Computed values

Compound  Case  Functional  avg. d(Ni–NH3) [angstrom]  Average nickel–hydroxide bond distance [angstrom]  Average Ni–OH₂ bond length [angstrom]  n_HB donated to outer-shell waters  Number of HOH···solute hydrogen bonds from the outer waters
aqueous [Ni(NH3)2(OH)(H2O)3]⁺  octahedral, triplet  B3LYP-D4/C-PCM with 12 explicit outer waters  2.107  2.070  2.162  6  4